Within r²SCAN, an InRu4Sc5(101) slab in P4/mmm (thickness t = 6.3 Å) is found to have a surface energy of 2.02 J/m2. a CrB-type niobium monoboride(100) slab (thickness t = 9.8 Å) was studied in optB88-vdW (remark: doubtful: it includes the strain energy of another functional's geometry), where its surface energy equals 3.91 J/m2. Within PBEsol, the (100) surface of La3Al2Sn2 in Immm (4.4 Å film) is found to have a surface energy of 1.10 J/m2. a NbZr2HfN4(11-20) slab in R3m (thickness t = 6.4 Å) was studied in PBEsol, where its surface energy equals 2.81 J/m2. an IrRuBaAs2(100) slab in I-4m2 (thickness t = 6.1 Å) was studied in r2SCAN+SOC (remark: doubtful: it includes the strain energy of another functional's geometry), where its surface energy equals 1.28 J/m2. Within r2SCAN+rVV10, a Cu4Pd(010) slab in C2/m (thickness t = 3.7 Å) is found to have a surface energy of 2.01 J/m2. a GaAgSc(10-10) slab in P-62m (thickness t = 12.8 Å) was studied in HSE06 (remark: doubtful: it includes the strain energy of another functional's geometry), where its surface energy equals 1.40 J/m2. a Ta2Y2C3(001) slab in C2/m (thickness t = 5.4 Å) was studied in HSE06 (remark: doubtful: it includes the strain energy of another functional's geometry), where its surface energy equals 2.08 J/m2. Within r²SCAN, the (101) surface of Zr5Te4 in I4/m (7.2 Å film) is found to have a surface energy of 1.18 J/m2. The (10-11) surface of Li6UO6 (hexalithium uranate) in R-3m (thickness t = 10.3 Å) was studied in PET-OMat-S (machine-learned potential), where its surface energy equals 0.45 J/m2. a GaCoMo(110) slab in F-43m (thickness t = 5.9 Å) was studied in HISS (remark: doubtful: it includes the strain energy of another functional's geometry), where its surface energy equals 2.93 J/m2. an Ag3CsSe2(100) slab in C2/m (thickness t = 7.6 Å) was studied in CHGNet 0.3.0 (machine-learned potential), where its surface energy equals 0.13 J/m2. a RhY2Si2(100) slab in P4/mbm (thickness t = 6.5 Å) was studied in PBEsol, where its surface energy equals 1.67 J/m2. The (001) surface of Cs4CaF5 in I4/m (9.0 Å film) was studied in r²SCAN, where its surface energy equals 0.22 J/m2. The (101) surface of Co3PdNi2 in P4/mmm (4.9 Å film) was studied in HISS (remark: doubtful: it includes the strain energy of another functional's geometry), where its surface energy equals 1.41 J/m2. The (11-20) surface of HfZr2TiN4 in P-6m2 (7.7 Å film) was studied in HSE06 (remark: doubtful: it includes the strain energy of another functional's geometry), where its surface energy equals 2.51 J/m2. The (100) surface of Ag4In5 in C2/m (10.0 Å film) was studied in PBEsol, where its surface energy equals 0.64 J/m2. Within HSEsol, a ThCr2Si2-type Fe2TbGe2(100) slab (thickness t = 5.9 Å) (remark: doubtful: it includes the strain energy of another functional's geometry) is found to have a surface energy of 0.91 J/m2. The (010) surface of Ba2SiO4 in P21/m (14.2 Å film) was studied in r2SCAN+D4, where its surface energy equals 0.72 J/m2. Within HSE06, a Ni4Zr3Si2(10-10) slab in P-62m (thickness t = 16.3 Å) (remark: doubtful: it includes the strain energy of another functional's geometry) is found to have a surface energy of 2.34 J/m2. a CoV2BaO8(10-10) slab in P-3 (thickness t = 13.4 Å) was studied in LDA (remark: doubtful: it includes the strain energy of another functional's geometry), where its surface energy equals 0.49 J/m2. The (110) surface of Hf2Mo2C3 in C2/m (9.0 Å film) was studied in r²SCAN, where its surface energy equals 2.94 J/m2. Within LDA, an Al2GaP2Sb(100) slab in I-4m2 (thickness t = 4.0 Å) (remark: doubtful: it includes the strain energy of another functional's geometry) is found to have a surface energy of 0.71 J/m2. a NiRhY4(110) slab in C2/c (thickness t = 12.4 Å) was studied in HSEsol (remark: doubtful: it includes the strain energy of another functional's geometry), where its surface energy equals 1.06 J/m2.